Calculated properties

## SnNbS₄ (P3m1, No. 156), neutral Sn self-interstitial (Snᵢ), 24 atoms/cell
r2SCAN+D3(BJ) results
density of states within about 0.4 eV of the Fermi level: 0.292 states/eV per atom

## B2 TiZn (Pm-3m)
MACE-MPA-0 (machine-learned potential) results
energy of formation: -0.2 eV/atom

## Mg2Ag (I4/mmm), (001) surface, 15.1 Å film
GGA-PBEsol results
remark: doubtful: the k-mesh, or the interpolation on it, may be too coarse
work function: 3.4 eV

## ZrTiN (Cmmm), (010) surface, 3.8 Å film
DFT-LDA results
work function: 3.7 eV

## ordered Sn₀.₂Si₀.₈C (Cm, No. 8), neutral F interstitial defect (Fᵢ), 30 atoms/cell
GGA-PBEsol results
calculated widest gap near the Fermi level: 1.381 eV
calculated gap between filled and empty levels: 0.000 eV

## Mo₄W₂TaTi (R3̄m, No. 166), Mn substitutional on Ti (Mn_Ti), on 1 of 4 sublattice sites
DFT-LDA results
lattice constant a: 4.412 Å
lattice constant c: 21.61 Å
mean distance from the doped site to its 8 nearest neighbours: 2.663 Å
change in volume per atom: -0.725 %

## TaS₂ (tantalum disulfide), free-standing 2D crystal
GGA-PBE results
work function: 5.9 eV

## MnPd2 (Pnma), Co substituting for Mn, 1 in 8
PET-OMat-S (machine-learned potential) results
substitution energy: 1.1 eV

## CdHg3Se4 (P-43m)
GGA-PBE results
density: 6.991 g/cm³
mean distance to the nearest neighbour: 2.700 Å
lattice constant a: 6.255 Å
mean distance from Hg to its 4 nearest neighbours: 2.714 Å

## LiBaP (P31m), Ge substituting for P (next to 3 Ba and 6 Li), 1 in 9
PBE0 results
remark: doubtful: the moment doesn't fit the electron count, so bands are partly filled on this k-mesh
calculated widest gap near the Fermi level: 1.474 eV
calculated gap between filled and empty levels: 0.000 eV
net spin moment of the cell: 0.750 μB
largest spin moment on one atom: 0.226 μB

## Ti₂CN (P4/mmm, No. 123), neutral vacant Ti site (Va_Ti) (next to 4 C and 2 N), 32 atoms/cell
GGA-PBEsol results
density of states within about 0.4 eV of the Fermi level: 0.283 states/eV per atom

## tetradymite-type Bi₂SeTe₂, free-standing 2D crystal, 1-layer-thick film
r2SCAN+D3(BJ) results
electron affinity: 4.5 eV